DFT results

We ran HSE06 hybrid DFT on Mo2TiSi3 [Amm2] (+1.5% uniaxial strain along [010], other dimensions held) and found that its lowest ω_opt(Γ) (< 0 if imaginary) is 120.5 cm-1.
We ran DFT (PBEsol) on SnCdPb₂Te₄ [#99] and found that its lowest ω_opt(Γ) (< 0 if imaginary) is -25.83 cm-1.